Simulation summary

Compound  Symmetry  System  Method  Remark  Result
tetragonal MoAl$_4$  I4/m  (100) surface, thickness t = 16.4 Å  TM  doubtful: it includes the strain energy of another functional's geometry  E$_{surf}$ 2.21 J/m2
Föppl-structure LiO  -  Rh atom occupying a Li lattice site (Rh$_{\mathrm{Li}}$) (site 2 of 2), 1 out of 16  SCAN+rVV10  doubtful  total spin magnetic moment of the cell 0.000 μB